DFT results

r²SCAN gives theta-Al2O3 a first-step gravimetric water uptake from ice, relative to the starting solid of 17.7 %.

r²SCAN predicts that Pb2PtO4(210) surface (space group P42/mbc) (remark: perhaps lowered by a distortion) has a surface energy per unit area of 0.49 J/m^2.